Calculated properties

r²SCAN run on orthorhombic ScCrB₃ [Cmcm, No. 63] finished: density = 4.44 g/cm³, energy above competing phases = 74 meV/atom, cohesive energy = 5.86 eV/atom, states at Fermi level = 0.27 per eV per atom
GGA-PBE run on cubic AgCu₃TiS₄ [P-43m, No. 215] finished: density = 4.58 g/cm³, energy above competing phases = -22 meV/atom, cohesive energy = 4.01 eV/atom
GGA-PBE run on cubic Fe₃As [Pm-3m, No. 221] finished: density = 7.98 g/cm³, energy above competing phases = 122 meV/atom, cohesive energy = 4.41 eV/atom, states at Fermi level = 0.82 per eV per atom
r2SCAN+rVV10 run on RbBaSb [F-43m] finished: density = 3.94 g/cm³, cohesive energy = 2.86 eV/atom